First-principles data

Formula & Symmetry & Case & Functional & Remark & Surface energy σ [J/m^2] \\
\hline
CsAuSe$_2$S (001) & #15 & 7.0 Å thick film & optB88-vdW & doubtful: it includes the strain energy of another functional's geometry & 0.22 \\
Ba3MgAg2 & P4/mmm & (110) surface, 5.7 Å film & HISS & doubtful: it includes the strain energy of another functional's geometry & 0.34 \\
Sc$_4$Ru$_3$Si (110) & #123 & 6.9 Å thick film & SG4 & doubtful: it includes the strain energy of another functional's geometry & 2.06 \\
In$_2$Te (110) & #12 & 12.4 Å thick film & MACE-MPA-0 (machine-learned potential) & doubtful & 0.24 \\
La$_2$AgSi (010) & #11 & 8.8 Å thick film & HSE & doubtful: it includes the strain energy of another functional's geometry & 0.93 \\
MgAu$_6$Zn$_5$ (001) & #71 & 6.6 Å thick film & GGA-PBEsol & - & 1.02 \\
ZnInGa (001) & #12 & 17.9 Å thick film & GGA-PBEsol & - & 0.82 \\
SrCa$_2$Zn$_3$ (101) & #123 & 10.5 Å thick film & r²SCAN & - & 0.78 \\
YZr4N4 & I4/m & (001) surface, 4.5 Å film & r2SCAN+D3(BJ)-ATM & - & 1.72 \\
VGa$_2$Al$_8$ (001) & #2 & 13.9 Å thick film & GGA-PBEsol & - & 1.08 \\
Co$_3$Si (111) & #221 & 11.9 Å thick film & MACE-MPA-0 (machine-learned potential) & - & 2.06 \\
Ti$_2$TaNbC$_4$ (110) & #99 & 4.4 Å thick film & MACE-MPA-0 (machine-learned potential) & - & 2.08 \\
AgCd$_2$AlO$_4$ (100) & #121 & 5.1 Å thick film & r2SCAN+rVV10 & - & 1.47 \\
CrAl$_3$ (0001) & #194 & 9.1 Å thick film & HSE & doubtful: it includes the strain energy of another functional's geometry & 1.05 \\
ZrNb$_3$C$_3$ (11$\bar{2}$0) & #160 & 4.7 Å thick film & r²SCAN & - & 2.91 \\
Mg$_3$SeTe$_2$ (010) & #9 & 6.7 Å thick film & PET-MAD-S 1.6 (machine-learned potential) & - & 0.47 \\